CuNO₃ (R3̄c) by MACE-MPA-0+D3(BJ) (machine-learned potential) -> energy of formation -0.4 eV per atom
Zr₄Al₃ (P6/mmm) by DFT-r2SCAN -> density 5.363 g/cm³, mean distance to the nearest neighbour 2.794 Å, lattice constant a 5.442 Å, lattice constant c 5.382 Å, mean distance from the Zr site to its first shell of neighbours 3.194 Å [experimental value: density 5.372 g/cm³ (X-ray density), a = 5.433, c = 5.39 Å (Z)]